Calculated properties

DFT-HSE06 run on monoclinic PdIn (100) in C2/m, No. 12, 12.2 Å film (remark: doubtful: it includes the strain energy of another functional's geometry) finished: surface energy = 1.4 J m-2
BEEF-vdW run on tetragonal Sc3CoZn2 (110) in P4/mmm, No. 123, 4.5 Å film (remark: doubtful: it includes the strain energy of another functional's geometry) finished: surface energy = 1.3 J m-2
PET-OMat-S+D3(BJ) (machine-learned potential) run on orthorhombic ordered Cd0.2Hg0.8S0.4Se0.6 (100) in Imm2, No. 44, 8.5 Å film finished: surface energy = 0.3 J m-2
PET-MAD-S 1.6 (machine-learned potential) run on Cs3H2F in I4/mmm, (100) surface, 8.7 Å film finished: surface energy = 0.2 J m-2
DFT-PBEsol run on BaCaNi4Ge2 in P-6m2, (11-20) surface, 8.1 Å film finished: surface energy = 1.3 J m-2
DFT-PBEsol run on hexagonal MgScAu2Si2 (11-20) in P-6m2, No. 187, 4.2 Å film finished: surface energy = 1.4 J m-2
DFT-PBEsol run on trigonal Ta4W2Mo3 (10-10) in P-3m1, No. 164, 11.7 Å film finished: surface energy = 3.5 J m-2
AM05 run on hexagonal Ca5Mg (11-20) in P-6m2, No. 187, 3.8 Å film (remark: doubtful: it includes the strain energy of another functional's geometry) finished: surface energy = 0.7 J m-2
PET-OMat-S (machine-learned potential) run on tetragonal U2Ir2Sn (100) in P4/mbm, No. 127, 3.8 Å film finished: surface energy = 1.5 J m-2
DFT-HSE06 run on hexagonal La3PdGa3Ge2 (10-10) in P-62m, No. 189, 12.5 Å film (remark: doubtful: it includes the strain energy of another functional's geometry) finished: surface energy = 0.9 J m-2
DFT-PBEsol run on hexagonal Hf3RhAu2Al3 (10-10) in P-62m, No. 189, 11.5 Å film finished: surface energy = 2.1 J m-2
DFT-PBEsol run on tetragonal Ti4MoN4 (100) in I4/m, No. 87, 6.6 Å film finished: surface energy = 2.6 J m-2
PET-OMat-S (machine-learned potential) run on orthorhombic ordered Hg0.2Zn0.8S0.8Se0.2 (010) in Imm2, No. 44, 7.8 Å film finished: surface energy = 0.3 J m-2
DFT-PBEsol run on monoclinic Mg5Ga2 (001) in C2/c, No. 15, 6.8 Å film finished: surface energy = 0.8 J m-2
EAM (force field) run on trigonal Ag2Cu7 (11-20) in P-31m, No. 162, 4.6 Å film finished: surface energy = 1.4 J m-2
DFT-r2SCAN run on tetragonal TaNi2Al3 (110) in P4/mmm, No. 123, 6.1 Å film finished: surface energy = 2.0 J m-2